| crystal | symmetry | system | functional | remark | result |
|---|---|---|---|---|---|
| HgTe | - | (110)-oriented film, about 14 Å thick, with Se for the outermost Te | HSE06@PBE | - | ionisation energy 5.51 eV |
| Ta₂Si | I4/mcm | - | GGA-PBE | - | N(E) within ~0.2 eV of EF 0.530 states/eV per atom |
| In₃Te₂S | - | two-dimensional (2D) nanosheet | GGA-PBE | - | ionisation energy 5.64 eV |
| Ag3Pt | Pm-3m | (111) surface, 9.3 Å film | GGA-PBEsol | doubtful | N(E) within ~0.2 eV of EF 0.382 states/eV per atom |